First-principles data

F-doped amorphous In-Zn-O (one F_O, In:Zn = 1:3), O site, host d(O–Zn) = 1.93, 2.02, 2.03 Å and d(O–In) = 2.11 Å, EF = E_CBM, μ = ½E(F2) and ½E(O2) by DFT-r2SCAN (remark: a learned potential made the glass; not checked against measurements; one site in one model; in a larger cell the conduction band may take its electrons) -> energy of formation for charge state -1 0.88 eV
F interstitial in amorphous In-Zn-O (In:Zn = 5:1), site where it relaxes to a fluoride ion in the -1 charge state, d(F–In) = 2.17 Å, d(F–Zn) = 2.27, 2.35 Å, EF = EC, μ_F = ½E(F2) by HSE06 (relaxed in HSE06) (remark: a learned potential made the glass; not checked against measurements; one site in one model) -> energy of formation for charge state -1 -2.47 eV
SiCl2N(C(CH3)(NCH3))(CH3) adsorbate on Si-terminated CoSi2(111) by r2SCAN+rVV10//rev-vdW-DF2 (remark: the same calculation in rev-vdW-DF2 missed its lab check) -> formation energy relative to CH4(g), NH3(g), SiH4(g), HCl(g) and H2(g) 0.42 eV
SiSiSi(ads) on Mo(110) by r2SCAN+rVV10//rev-vdW-DF2 (remark: the same calculation in rev-vdW-DF2 missed its lab check) -> reaction energy of formation from gaseous SiH4 and gaseous H2 -3.47 eV